crystal	space group	functional	formation energy [eV per atom]
TaIrO4	I41md	r2SCANh	-2.1
Fe2SrS3	Pmc21	DFT-r2SCAN	-1.1